Crystal; Symmetry; Method; Lowest direct band-to-band transition energy minus band gap in DD-r2SCANH [eV]
K2Zn3Se4 (potassium zinc selenide); Ibam; DD-r2SCANH with spin-orbit coupling; 0.05
Ag2HgSiSe3S; Cm; DD-r2SCANH with spin-orbit coupling; 0.07